Task: estimate the r²SCAN molecular dynamics result for one impact of a neutral 35 eV Ar atom on Si(100)-(2×1), with one Cl on each dimer atom (incident along the normal, on a line that passes 1.91 Å from Si 1.2 Å below the top and 0.14 Å from Si 2.5 Å below the top, slab at 0 K) (remark: not checked against measurements; the slab is thin for this impact; one trajectory, not a mean).
Answer: kinetic energy of the Si ejected from the back 9.33 eV and exit angle of the Si ejected from the back (from the normal) 4 degrees